First-principles data

Within r²SCAN+rVV10, the etch step (*O)3Ge(OH) + HCl(g) → (*O)3GeCl + H2O(g) (HCl replacing OH; Ge in place of the reacting Si atom) on hydroxylated α-cristobalite SiO2(101) (4.9 OH/nm², single silanols) (1.63 nm² cell) (remark: this method missed its lab check on barriers) is found to have an energy barrier from the adsorbed reactants to the transition state of 0.49 eV, a saddle-point energy relative to the separated-reactant asymptote of 0.09 eV and an activation energy of the reverse reaction starting from the adsorbed products of 0.59 eV.